Simulation summary

With mTASK, we obtain for monoclinic AuInGeSe2S2 (C2) (-0.8% uniaxial strain along [100]) an electron band mass of 0.22 m0.
With DFT (r2SCAN), we obtain for tetragonal Cu2GaAsSe4 (I-4) an electron band mass of 0.51 m0.
With LAK, we obtain for normal spinel Mg2SnO4 an electron band mass of 0.32 m0.
With DFT-PBEsol, we obtain for tetragonal ScSiGeTaO8 (I-4m2) (+2.4% biaxial strain in the (001) plane, other dimensions held) (remark: doubtful) an electron band mass of 2.07 m0.
Calculations on Ge3Bi2Te6 (R-3m) (+3.6% shear strain between [1-100] and [0001]) with rev-vdW-DF2 yield an electron band mass of 0.11 m0.
With r²SCAN+D4, we obtain for As2S3 (P21/m) (on the lattice of Sb2S3) an electron band mass of 0.15 m0.
With r²SCAN+rVV10, we obtain for tetragonal CH4As2O (P-42_1m) (at 3 GPa) (remark: doubtful) an electron band mass of 0.72 m0.
With WC, we obtain for monoclinic ordered Rb1.5K0.5ZnPb (Pm) (remark: doubtful: the gap is so narrow that the bands may be inverted) an electron band mass of 0.14 m0.
With DFT (r2SCAN), we obtain for trigonal ordered Mg2Sn0.5Si0.5O4 (P3m1) (+1% uniaxial strain along [1-100]) an electron band mass of 0.45 m0.
Calculations on Na3CrH6 (C2/m) (-1.5% biaxial strain in the (001) plane, other dimensions held) with DFT (LDA) yield an electron band mass of 0.91 m0.
With mBJ, we obtain for tetragonal Li3NbO4 (I-42m) (remark: doubtful) an electron band mass of 6.67 m0.
Calculations on LaTaO4 (Cmc21) (+0.75% shear strain between [001] and [100]) with DFT (r2SCAN) yield an electron band mass of 1.52 m0.
Calculations on SiI3 (R-3) with rev-vdW-DF2 yield an electron band mass of 0.91 m0.
Calculations on CsTl2TaSe4 (I-42m) with rVV10 yield an electron band mass of 1.19 m0.
With WC, we obtain for orthorhombic Si2CN4 (Aea2) an electron band mass of 0.93 m0.
With HSE06+D3, we obtain for C5H10N10O2 (P-1) (at 1 GPa) (remark: doubtful) an electron band mass of 5.17 m0.
Calculations on C26H10F2N4S2 (P-1) (at 3 GPa) with HLE17 (remark: doubtful) yield an electron band mass of 1.09 m0.
Calculations on tetragonal CSe2 (P4_2/mnm) (+0.75% shear strain between [110] and [001]) with PBEsol+D3 yield an electron band mass of 0.82 m0.
With DFT (r2SCAN), we obtain for orthorhombic Ga6AlPSb6 (Imm2) (-3% biaxial strain in the (001) plane, other dimensions held) an electron band mass of 0.27 m0.
With TM, we obtain for LaInS2 (R-3m) (at 1 GPa) an electron band mass of 1.04 m0.
Calculations on monoclinic C2H6Hg (P2_1/c) (at 2 GPa) with r²SCAN+rVV10 yield an electron band mass of 0.82 m0.
With r²SCAN+D3(BJ), we obtain for rhombohedral MoH3F3 (R3m) an electron band mass of 2.89 m0.
Calculations on monoclinic C2N2O6S2 (C2/c) with rVV10 yield an electron band mass of 3.10 m0.
Calculations on triclinic HfPtS4 (P1) (at 6 GPa) with rev-vdW-DF2 (remark: doubtful: the gap is so narrow that the bands may be inverted) yield an electron band mass of 0.62 m0.
Calculations on monoclinic FeNb2S6 (Cm) (-0.8% uniaxial strain along [010]) with rVV10 (remark: doubtful) yield an electron band mass of 1.11 m0.
With WC, we obtain for monoclinic Sr2LuNbO6 (C2/m) an electron band mass of 0.75 m0.
Calculations on orthorhombic KAgO2 (Pmmm) with PBEsol+D3(BJ) yield an electron band mass of 0.73 m0.
Calculations on trigonal SrPtTeO6 (P312) with DFT (LDA) (remark: doubtful) yield an electron band mass of 2.54 m0.
Calculations on Na2CdBr4 (Cmmm) (-0.75% uniaxial strain along [001]) with DFT (LDA) yield an electron band mass of 0.32 m0.
Calculations on rhombohedral Ga2AlB2N5 (R3m) with LAK yield an electron band mass of 0.44 m0.
With DFT (r2SCAN), we obtain for orthorhombic ScGeNO2 (Imma) an electron band mass of 0.90 m0.
Calculations on rhombohedral BaSiO3 (R-3m) with DFT (r2SCAN) yield an electron band mass of 0.42 m0.